Simulation summary

When Mg₃SiO (space group No. 127) is calculated with hybrid DFT (HSE06), the volume is 14.7 Å^3/atom.